An O atom (bonded to 2 In, 1 Ga and 1 Zn; 3.59 Å from the defect) at an O vacancy (charge 0; the missing O was bonded to 3 In; nearest metals In at 1.9 Å, In at 2.0 Å, In at 2.1 Å, Zn at 2.9 Å and Ga at 3.4 Å) in InGaZnO$_4$ quenched into the amorphous state at 3 K ps⁻¹ was studied in r2SCAN (remark: not checked against measurements; a learned potential made the glass; with the core hole its sign may differ), where its initial-state contribution to the O 1s binding energy shift from the average over O atoms in the defect-free film equals 0.30 eV and its initial-state oxygen 1s core-electron binding energy minus that of the same atom without the defect equals 0.13 eV.